DFT results

- SnSi4Te4Se (R3m, No. 160): HSE06 calculated minimum vertical gap between the valence and conduction bands 0.28 eV, calculated energy gap including spin-orbit interaction 0.21 eV